r²SCAN predicts that a C–S defect pair (C(O)–S(O)) in m-HfO2 (defect charge +2, O site with CN = 3, host d(O–Hf) = 2.04–2.14 Å) has an atoms-in-molecules (AIM) charge of one oxygen atom 3.1 Å from the defect's center of -1.35 e, an O Bader charge (mean of 2 atoms, 3.3 Å from defect centre) of -1.30 e, an atoms-in-molecules (AIM) charge of one oxygen atom 3.4 Å from the defect's center of -1.35 e, an atoms-in-molecules (AIM) charge of one hafnium atom 3.4 Å from the defect's center of 2.66 e, an atoms-in-molecules (AIM) charge of one oxygen atom 3.6 Å from the defect's center of -1.30 e and an atoms-in-molecules (AIM) charge of one hafnium atom 3.7 Å from the defect's center of 2.63 e.
r²SCAN gives a Sr–F defect pair (Sr(Zr)–F(i)) in monoclinic ZrO2 (q = -3) an atoms-in-molecules (AIM) charge of one oxygen atom 2.1 Å from the defect's center of -1.28 e, an atoms-in-molecules (AIM) charge of one oxygen atom 2.2 Å from the defect's center of -1.27 e, a partial charge q from Bader analysis of one O atom 2.7 Å away from the defect center, the lower in signed value of 2 types there of -1.36 e, an O QTAIM charge (single atom, 2.7 Å from the defect centre, higher-valued of 2 site types there) of -1.29 e, an atoms-in-molecules (AIM) charge of one zirconium atom 2.8 Å from the defect's center of 2.64 e and an atoms-in-molecules (AIM) charge of one oxygen atom 2.9 Å from the defect's center of -1.30 e.
r²SCAN predicts that a Ga–Mg defect pair (Ga(Ti)–Mg(Ti)) in rutile TiO2 (q = -3) has an O Bader charge (mean of 2 atoms, 1.3 Å from defect centre) of -1.21 e, an O Bader charge (mean of 4 atoms, 2.5 Å from defect centre) of -1.18 e, a Ti Bader charge (mean of 2 atoms, 3.1 Å from defect centre) of 2.31 e, an O Bader charge (mean of 2 atoms, 3.2 Å from defect centre) of -1.20 e, an O Bader charge (mean of 2 atoms, 3.3 Å from defect centre) of -1.19 e and a Ti Bader charge (mean of 2 atoms, 4.4 Å from defect centre) of 2.33 e.
r2SCAN on r2SCAN+rVV10 geometries gives an O atom (in C3H8AlO2; bonded to H and Al; accepting an H bond from O) of the adsorbed product of the step O-AlMe(OiPr)* + H2O → O-Al(OH)(OiPr)* + CH4 (earlier: AlMe2(OiPr) monomer binds at O-H and loses Me as CH4) on hydroxyl-terminated hexagonal La2O3(0001) with a surface OH density of 10.0 nm⁻² (surface coverage 0.83 nm⁻²) (remark: one of several forms of this termination; the surface is metastable, as it has a lower form; the product may have lower forms; a little less sure, as it converged slowly) a final-state Bader charge of O, including the core-hole charge of -0.85 e and a Bader electron gain ΔN of the adsorbate in response to core ionization (overestimates the transferred charge) of 0.13.
r2SCAN on r2SCAN+rVV10 geometries predicts that an O atom (in O2; bonded to O, and to Si of the surface) of reacted O2 (turned into CH3O2 (with CH3 from the slab, on Si)) on a-SiO2 carrying 2.1 trimethylsilyloxy groups and 2.1 OH per square nanometre (surface coverage 0.69 nm⁻²) (remark: one small patch, and a learned potential made the glass; the surface is metastable, as it has a lower form; other products may be lower) has a Bader charge on O in the ground state of -0.84 e, a final-state Bader charge of O, including the core-hole charge of -0.46 e and a Bader electron gain ΔN of the adsorbate in response to core ionization (overestimates the transferred charge) of 0.37.
r2SCAN on r2SCAN+rVV10 geometries gives an O atom (in O2; bonded to O, and to Si of the surface) of reacted O2 (split into O (on N) and O (on Si)) on a-Si3N4 terminated by F (4.3 nm⁻²) and NH (4.3 nm⁻²) (surface coverage 0.86 nm⁻²) (remark: one small patch, and a learned potential made the glass; the surface is metastable, as it has a lower form; other products may be lower; less sure, as electrons probably drifted into a level that the hole pulls down) a final-state Bader charge of O, including the core-hole charge of -0.61 e and a Bader electron gain ΔN of the adsorbate in response to core ionization (overestimates the transferred charge) of 0.54.
r²SCAN predicts that a Ge–Mg defect pair (Ge(Al)–Mg(Al)) in sapphire (Al2O3) (charge 0, atom: O with 2 Al at 1.84 to 1.88 Å, 1 Ge at 1.92 Å and 1 Mg at 2.13 Å, 1.9 Å from the defect) has a ground-state Bader charge of O of -1.55 e and a defect-induced change in the Bader charge on oxygen of 0.13 e.
r2SCAN on r2SCAN+rVV10 geometries gives a surface O atom (bonded to 2 Ga, and to Al of the adsorbate; 0.4 Å above the adsorbate-free surface's top heavy atom) beside reacted AlCl3 (split into AlCl2 (on Ga and O) and Cl (on Ga)) on β-Ga2O3 (010) surface without adsorbates (surface coverage 0.73 nm⁻²) (remark: the surface is metastable, as it has a lower form; other products may be lower) a Bader charge on O in the ground state of -1.40 e and a final-state Bader charge of O, including the core-hole charge of -0.85 e.